We ran LDA+SOC on B2 RuZr (under 5 GPa pressure) and found that its N(E) within ~0.2 eV of EF is 0.305 states/eV per atom and its average Fermi velocity is 6.515 10⁵ m/s.
When rhombohedral Sb2V3 (R-3m) ((0001) biaxial strain, ε∥ = +2%, ε⊥ = 0) is calculated with DFT (PBEsol), the N(E) within ~0.2 eV of EF is 0.868 states/eV per atom.
We ran DFT (r2SCAN) on tetragonal CrN2V2W (P4mm) (at the lattice parameters of Nb2WCrN2) (remark: doubtful) and found that its N(E) within ~0.2 eV of EF is 0.616 states/eV per atom.
When GaAlNSb (R3m) is calculated with DFT (PBE), the N(E) within ~0.2 eV of EF is 0.304 states/eV per atom and the average Fermi velocity is 5.212 10⁵ m/s.
We ran DFT (PBE) on orthorhombic Si2VZr (Pmc2_1) (at the lattice parameters of ZrTiSi2) and found that its N(E) within ~0.2 eV of EF is 0.686 states/eV per atom.
We ran revTPSS on trigonal CSi5 (P3m1) and found that its N(E) within ~0.2 eV of EF is 0.125 states/eV per atom.
We ran PW91 on monoclinic GeSiTiV (Pm) and found that its N(E) within ~0.2 eV of EF is 0.659 states/eV per atom and its average Fermi velocity is 3.370 10⁵ m/s.
We ran WC on hexagonal PRu2 (P-62m) and found that its N(E) within ~0.2 eV of EF is 0.924 states/eV per atom.
We ran optB88-vdW on hexagonal ordered Ba0.5Sr0.5ZrTe3 (P-6m2) and found that its N(E) within ~0.2 eV of EF is 0.411 states/eV per atom.
When V3Co2NiSi3 (P3m1) is calculated with DFT (PBEsol), the N(E) within ~0.2 eV of EF is 0.555 states/eV per atom and the largest atomic spin magnetic moment is 0.000 Bohr magnetons.
We ran DFT (r2SCAN) on Si4CGe3 (Amm2) (+1.6% uniaxial strain along [010], other dimensions held) (remark: doubtful) and found that its N(E) within ~0.2 eV of EF is 0.097 states/eV per atom.
We ran optB88-vdW on MoHfS4 (P-6m2) (on the lattice of MoReS4) and found that its N(E) within ~0.2 eV of EF is 0.145 states/eV per atom.
When L10 PtPd (P4/mmm) is calculated with vdW-DF-C09, the N(E) within ~0.2 eV of EF is 1.794 states/eV per atom.
We ran DFT (PBEsol) on rhombohedral Ag2AlCu2 (R3m) ((0001) plane strained biaxially by +1.6%) and found that its N(E) within ~0.2 eV of EF is 0.310 states/eV per atom, its ΔE vs. the undeformed cell is 4.513 meV atom⁻¹ and its average in-plane normal stress (+ tensile, − compressive) is 3.171 GPa.
When hexagonal MoP (P-6m2) ((10-10) plane strained biaxially by +2%) is calculated with vdW-DF-cx, the N(E) within ~0.2 eV of EF is 0.393 states/eV per atom, the average Fermi velocity is 6.164 10⁵ m/s, the ΔE vs. the undeformed cell is 16.01 meV atom⁻¹ and the average in-plane normal stress (+ tensile, − compressive) is 8.899 GPa.
When orthorhombic Ge4ScV (F222) is calculated with DFT (PBE), the N(E) within ~0.2 eV of EF is 0.449 states/eV per atom.
When tetragonal ordered Ta0.5Nb0.5SF2 (P4/mmm) (-2% uniaxial strain parallel to [100]) is calculated with DFT (PBEsol), the N(E) within ~0.2 eV of EF is 0.416 states/eV per atom, the ΔE vs. the undeformed cell is 7.260 meV atom⁻¹ and the axial stress under uniaxial loading (tensile positive) is -5.971 GPa.
When CaCuOS (Pmmm) (at 10 GPa) is calculated with DFT (PBE) (remark: doubtful), the N(E) within ~0.2 eV of EF is 0.249 states/eV per atom.
When Ni6CdAlC2 (P4/mmm) is calculated with DFT (PBE), the N(E) within ~0.2 eV of EF is 0.551 states/eV per atom.
When orthorhombic ordered In0.5Ga0.5Sb (Pmmn) (under 6 GPa pressure) is calculated with RPBE, the N(E) within ~0.2 eV of EF is 0.407 states/eV per atom.
We ran LDA (VWN) on rhombohedral NaO2W (R-3m) and found that its N(E) within ~0.2 eV of EF is 0.219 states/eV per atom and its average Fermi velocity is 7.249 10⁵ m/s.
When orthorhombic MoTa (Cmmm) (shear strain of +2.4% between the [100] and [010] directions) is calculated with LAK, the N(E) within ~0.2 eV of EF is 0.749 states/eV per atom, the average Fermi velocity is 6.215 10⁵ m/s, the ΔE vs. the undeformed cell is 0.876 meV atom⁻¹ and the τ is 0.743 GPa.
We ran DFT (PBEsol) on cubic Co7Ru (Im-3m) and found that its N(E) within ~0.2 eV of EF is 1.470 states/eV per atom, its spin polarization around the Fermi energy is -75.10 % and its largest atomic spin magnetic moment is 1.836 Bohr magnetons.
When ThCr2Si2-type Co2LaP2 ((110) plane strained biaxially by +3%) is calculated with DFT (r2SCAN), the N(E) within ~0.2 eV of EF is 0.740 states/eV per atom.